Within EAM (force field), cubic Mg4Ag3Au in Im-3m, No. 229 (-1.5% biaxial strain in the (001) plane) is found to have an energy relative to the unstrained cell of -0.646 meV/atom and a mean in-plane stress, positive in tension of 0.381 GPa.
monoclinic FeNbTe4 in Pm, No. 6 was studied in DFT (LDA), where its density of states within about 0.4 eV of the Fermi level equals 0.686 states/eV per atom.